According to r²SCAN, the (11-20) face of N2 S2 Si1 V2 in P-6m2 (4.5 Å film) has an avg. NN distance rNN of 1.965 Å, a slab thickness between the outermost nuclei of 4.870 Å and a smallest interatomic separation of 1.659 Å.
At the DFT-LDA level, the (11-20) face of Cl6 Ge1 K1 V1 in P312 (9.8 Å film) shows a largest on-site spin moment of 1.883 μ_B.
According to BEEF-vdW, the (0001) face of Co3 Fe4 in R-3m (11.3 Å film) has a DOS within ~0.2 eV of EF of 0.683 states/eV per atom, a degree of spin polarisation around EF of -53.91 % and a largest on-site spin moment of 3.012 μ_B.
At the GAM level, Cd substituting for Zn in Ag2ZnF5 in Cc (1 in 4) (remark: doubtful: the average over energy may be far from the value at the Fermi level itself, and can even change the other way) shows a DOS within ~0.4 eV of EF of 0.449 states/eV per atom.
According to GGA-PBEsol, neutral antisite Si on the C sublattice (Si(C)) in C1 Ge1 Si3 in R-3m (40-atom cell, from the pure elements) has a formation energy E_f of -1.88 eV.
At the r²SCAN level, a neutral Ge vacancy (V(Ge)) (site 1 of 3) in Ca2 Ge4 Nb1 Pt3 in P-4m2 (30-atom cell, from the pure elements) shows a formation energy E_f of 0.87 eV.
At the GGA-PBEsol level, Mn1 Ni4 Pd1 in F-43m shows a DOS within ~0.4 eV of EF of 1.486 states/eV per atom, a degree of spin polarisation around EF of -22.33 % and a largest on-site spin moment of 3.693 μ_B.
According to PET-OMat-S (machine-learned potential), the (010) face of Mg1 Rb2 Se4 Zn2 in C2/m (6.0 Å film) has a surface formation energy of 0.40 J m⁻².
According to r²SCAN+rVV10, a 2D sheet of Br1 Co1 Se1 in C2/m (3 layers) has an IP of 5.76 eV.
At the HSE level, C substituting for Ge (site 1 of 6) in SnGe6Si in R3m (1 in 24) shows a DOS within ~0.4 eV of EF of 0.042 states/eV per atom.
At the HSE level, Al1 Nb2 Pt1 W4 in Pm shows a theoretical Eg of 0.00 eV.
According to r²SCAN, a Zr atom occupying a Hf lattice site (Zr(Hf)) in C2 Hf1 Ta3 in P-3m1 (1 in 6) has an a-axis lattice constant of 6.297 Å, a c lattice constant of 5.031 Å, an average distance from the impurity site to the 3 nearest atoms of 2.294 Å and a relative change in mean atomic volume of 0.225 %.